DFT (PBEsol) gives the band of the antisymmetric deformation of CH3 bonded to C (mixed with the scissor of CH2 bonded to C and N; 5 modes per cell) at the reacting site after the step O-H* + SiMe3(NEt2) → O-SiMe2(NEt2)* + CH4 on amorphous SiO2 with 4.1 OH/nm² (1.5 nm² cell) (remark: not checked against measurements; one small patch, and a learned potential made the glass; the product may have lower forms) an infrared intensity (per cell, field normal to the surface) of 11 km/mol.